Q: What does r2SCAN meta-GGA give for GdTaO$_{3}$ [P2$_{1}$]?
A: The volume is 12.9 Å^3/atom.

Q: What does r2SCAN meta-GGA give for Ho$_{6}$ReO$_{12}$ [R$\bar{3}$]?
A: The volume is 13.2 Å^3/atom.

Q: What does rev-vdW-DF2 give for Mg$_{2}$Sb$_{2}$Te$_{5}$ [P$\bar{3}$m1]?
A: The volume is 30.1 Å^3/atom.

Task: estimate the r2SCAN meta-GGA result for LiLaInNbN$_{4}$ [I$\bar{4}$].
Answer: volume 14.6 Å^3/atom

Q: What does r2SCAN meta-GGA give for AcPaO$_{4}$ [R$\bar{3}$m]?
A: The volume is 14.9 Å^3/atom.

Task: estimate the r2SCAN+rVV10 result for MgGe$_{2}$B$_{12}$ [Pnma].
Answer: volume 9.6 Å^3/atom

Q: What does r2SCAN+rVV10 give for TeS2O8 [C2]?
A: The volume is 13.2 Å^3/atom.

Task: estimate the DFT (PBEsol) result for CoCuBe4 [F-43m].
Answer: volume 8.4 Å^3/atom

Q: What does r2SCAN meta-GGA give for CsRb$_{2}$Fe$_{8}$Te$_{8}$ [Immm]?
A: The volume is 29.6 Å^3/atom.

Task: estimate the r2SCAN+rVV10 result for SbAs$_{2}$Se$_{6}$ [C2/c].
Answer: volume 25.3 Å^3/atom

Q: What does HSE06 hybrid DFT give for Cu2ZnBSe3Cl [Pmn21]?
A: The volume is 20.4 Å^3/atom.

Task: estimate the HSE06 hybrid DFT result for chalcopyrite ZnSiAs$_{2}$.
Answer: volume 21.7 Å^3/atom